Calculated properties

monolayer MoSe2 on Fe(100) was studied in r2SCAN+rVV10 with HSE06 band edges (remark: this method failed a lab check: a barrier's change between two contacts, against spectra), where its electron barrier equals 0.508 eV and its hole barrier equals 1.297 eV.